MgTe in R-3m, +1% uniaxial strain along [11-20]
functional: r2SCAN+D3(BJ)
remark: without LO-TO splitting
top zone-centre optical mode: 259 cm⁻¹

AuI in C2/m
functional: rVV10
calculated E<sub>g</sub> (direct): 1.355 eV

AgCuHgPbTe<sub>4</sub> in I-4, with the lattice vectors of AgCuHgGeTe<sub>4</sub>
functional: PBEsol
electronic density of states near the Fermi level (within about 0.2 eV): 0.223 states/eV per atom

ordered BeMgSe<sub>1.5</sub>S<sub>0.5</sub> in Cm
functional: HSE06
calculated electronic band gap: 3.60 eV

Ba<sub>2</sub>CN<sub>2</sub>Br<sub>2</sub> in C2/m
functional: WC
formation enthalpy: -1.52 eV atom⁻¹

ScAuSn in P6<sub>3</sub>mc
functional: optPBE-vdW
electronic density of states near the Fermi level (within about 0.2 eV): 0.258 states/eV per atom

ordered MgYCuAs<sub>1.5</sub>P<sub>0.5</sub> in Cm
functional: HSE06
calculated electronic band gap: 0.86 eV

V2Cr2Mo in Amm2
functional: LDA
remark: doubtful: it includes the strain energy of another functional's geometry
ΔE<sub>mix</sub> vs. I4/mmm V<sub>2</sub>Cr<sub>3</sub> and I4/mmm V<sub>2</sub>Mo<sub>3</sub>: 37.92 meV per atom

Al<sub>3</sub>P<sub>2</sub>N in I-4m2
functional: WC
average volume per atom: 16.5 Å^3/atom

Ca4Ta2O9 in P63/m
functional: r2SCANh+SOC
calculated electronic band gap: 5.95 eV

Sr<sub>5</sub>BaO<sub>6</sub> in C2/m
functional: Hartree-Fock
calculated electronic band gap: 12.39 eV

Au<sub>4</sub>CuSi in Cmmm
functional: SCAN
electronic density of states near the Fermi level (within about 0.2 eV): 0.291 states/eV per atom

NbCu<sub>5</sub> in F-43m
functional: r²SCAN
remark: doubtful
electron-phonon resistivity at 300 K: 70.5 uOhm cm

Pd<sub>3</sub>CuNi<sub>2</sub>In<sub>6</sub> in R-3, with the lattice vectors of Pd<sub>3</sub>CuAu<sub>2</sub>In<sub>6</sub>
functional: HSE06
calculated electronic band gap: 0.00 eV

Ni<sub>5</sub>Al<sub>2</sub> in R-3m
functional: EAM (force field)
remark: without LO-TO splitting
top zone-centre optical mode: 341 cm⁻¹

rutile titanium(IV) oxide
functional: r²SCAN
remark: doubtful
lowest optical-branch frequency at the BZ center (negative for an imaginary mode): 76.77 cm⁻¹

SrRuO<sub>4</sub>F in C2/m
functional: LDA
electronic density of states near the Fermi level (within about 0.4 eV): 0.549 states/eV per atom
spin polarization near E<sub>F</sub>: 27.67 %
largest local spin magnetic moment μ<sub>spin</sub>: 0.453 μB

InB<sub>3</sub>As<sub>4</sub> in P-4m2
functional: BEEF-vdW
average volume per atom: 17.3 Å^3/atom

Cr<sub>3</sub>Al in Fm-3m
functional: r²SCAN
remark: doubtful
average volume per atom: 13.5 Å^3/atom

C54 titanium disilicide in Fddd, -2.4% uniaxial deformation along [100]
functional: MACE-MPA-0 (machine-learned potential)
lowest optical-branch frequency at the BZ center (negative for an imaginary mode): 186.3 cm⁻¹

MoCrB<sub>2</sub> in Amm2
functional: OFR2
formation enthalpy: -0.46 eV atom⁻¹

Pt<sub>2</sub>CuLi in Fm-3m, with the lattice vectors of Pt<sub>2</sub>CuZn
functional: BEEF-vdW
electronic density of states near the Fermi level (within about 0.2 eV): 0.723 states/eV per atom
average Fermi velocity: 3.531 10⁵ m/s

Sc<sub>2</sub>NbSi<sub>2</sub> in P4/mbm
functional: SevenNet-l3i5 (machine-learned potential)
G<sub>H</sub>: 59.57 GPa
polycrystalline Young's modulus (Hill): 154.2 GPa
second-order elastic constant C<sub>11</sub>: 224.0 GPa
second-order elastic constant C<sub>12</sub>: 107.1 GPa
second-order elastic constant C<sub>13</sub>: 85.72 GPa
second-order elastic constant C<sub>33</sub>: 149.8 GPa

Ti<sub>2</sub>CuAl<sub>8</sub> in P4/mmm
functional: SevenNet-0 (machine-learned potential)
G<sub>H</sub>: 19.86 GPa
polycrystalline Young's modulus (Hill): 55.58 GPa
second-order elastic constant C<sub>11</sub>: 126.5 GPa
second-order elastic constant C<sub>12</sub>: 75.64 GPa
second-order elastic constant C<sub>13</sub>: 78.78 GPa
second-order elastic constant C<sub>33</sub>: 112.1 GPa

AgLaY in Cmcm, on the lattice of MgLaY
functional: revTPSS
electronic density of states near the Fermi level (within about 0.2 eV): 1.285 states/eV per atom

BeCdSn<sub>2</sub>SbAs<sub>3</sub> in Cm, biaxial ε<sub>∥</sub> = -2.4%, (001) plane
functional: PBEsol
average volume per atom: 25.5 Å^3/atom

Ca2Mg4Te5S in C2/m
functional: r²SCAN
speed of sound (longitudinal, polycrystalline): 4.440 km/s
shear sound speed (polycrystalline): 2.549 km/s
Debye characteristic temperature from elastic data: 281.8 K

NaAgAl2S2Te2 in C2
functional: PBEsol
G<sub>H</sub>: 15.43 GPa
polycrystalline Young's modulus (Hill): 40.63 GPa
highest Γ-point phonon frequency of the simulation cell: 424.1 cm⁻¹
Hill-averaged Poisson ratio: 0.317
speed of sound (longitudinal, polycrystalline): 3.743 km/s
shear sound speed (polycrystalline): 1.940 km/s

ordered LaGaTe<sub>1.5</sub>Se<sub>0.5</sub> in Pm
functional: r²SCAN
average volume per atom: 28.4 Å^3/atom

MgCu<sub>2</sub>GeSe<sub>4</sub> in I-42m, +3% uniaxial deformation along [001]
functional: MVS
calculated electronic band gap: 0.95 eV

NbZr<sub>3</sub>Ga<sub>2</sub> in Fmm2
functional: LDA
remark: doubtful: the average over energy may be far from the value at the Fermi level itself, and can even change the other way
electronic density of states near the Fermi level (within about 0.2 eV): 0.775 states/eV per atom

Ba2WAlO6 in Fm-3m
functional: r²SCAN
average volume per atom: 12.5 Å^3/atom